Q: What does DFT-r2SCAN give for AgPdTe (P4/nmm)?
A: The R at λ = 450 nm is 46 %, the R at λ = 550 nm is 30 %, the R at λ = 633 nm is 19 % and the R at λ = 650 nm is 17 %.

Task: estimate the DFT-r2SCAN result for CaAgGa₃ intermetallic (No. 107).
Answer: first-neighbor distance r(Ag–Ga) 2.55 Å, first-neighbor distance r(Ga–Ga) 2.61 Å and first-neighbor distance r(Ca–Ga) 3.18 Å

Task: estimate the DFT-r2SCAN result for ordered PbZr₀.₇₅Ti₀.₂₅O₃ (No. 8).
Answer: bulk elastic modulus 124 GPa

Task: estimate the DFT-r2SCAN result for ordered Mg₀.₇₅Hg₀.₂₅Te (No. 215).
Answer: bandgap (r2SCAN, SOC not included) 1.59 eV

Q: What does DFT-r2SCAN give for CoRh₈ intermetallic (No. 139) (remark: metallic, and in good metals electrons carry most of the heat)?
A: The bulk/shear modulus ratio is 1.82, the longitudinal wave speed c_L is 6.18 km s⁻¹, the transverse acoustic velocity is 3.48 km s⁻¹, the Debye-averaged speed of sound is 3.87 km s⁻¹, the characteristic Debye temperature Θ is 484 K and the amorphous limit of the lattice thermal conductivity is 1.3 W/(m·K).

Q: What does r2SCAN+rVV10 give for LaGeI (No. 164)?
A: The perceptual lightness L* is 67, the a* value is 7, the colour coordinate b* is 10 and the C*_ab is 13.

Q: What does r2SCAN+rVV10 give for C₃₄H₂₈CoN₄O₁₀ (No. 2)?
A: The E_above_hull is 194 meV per atom, the crystal binding energy relative to isolated atoms is 5.22 eV/atom and the crystal density is 1.65 g cm⁻³.

Task: estimate the DFT-r2SCAN result for nickel rhodium tin boride (Ni₂Rh₄Sn₂B) (No. 139).
Answer: enthalpy of formation -0.38 eV/atom

Q: What does r2SCAN+U give for Li2VO2F2 (Cm)?
A: The avg. Bader charge (Li) is 0.91 e, the avg. Bader charge (V) is 2.17 e, the avg. Bader charge (O) is -1.14 e and the avg. Bader charge (F) is -0.85 e.

Q: What does DFT-r2SCAN give for Ba2Ir2ZnSn3 (Cm)?
A: The C46 is 0.0 GPa.

Q: What does r2SCAN+rVV10 give for Tl2NpSnS4 (P2/m)?
A: The effective mass of holes in a direction inclined at 17° to [101] is 0.27 m_e, the m*_h,b is 0.29 m_e and the effective mass of holes in a direction inclined at 13° to [10−1] is 1.5 m_e.

Q: What does DFT-r2SCAN give for palladium vanadium selenide (Pd₂VSe₄) (No. 12)?
A: The free-carrier plasma frequency is 2.70 eV, the RMS Fermi velocity is 3.29 ×10⁵ m/s, the ρλ is 24.4 ×10⁻¹⁶ Ω m², the lowest Drude plasma frequency is 1.93 eV, the max. plasma freq. is 3.41 eV and the ρλ along the most favorable axis is 15.4 ×10⁻¹⁶ Ω m².